First-principles data

Within r2SCAN+rVV10, a surface Si atom (bonded to 3 Si, and to O of the adsorbate; 0.5 Å below the adsorbate-free surface's top heavy atom) beside intact adsorbed EtOH on clean Si(100)-p(2×2) surface with asymmetric dimers (coverage 0.85 per nm²) is found to have a shortest Si–Si bond length of 2.35 Å, a longest Si–Si bond length of 2.39 Å and a d(Si–O_ads) of 1.89 Å.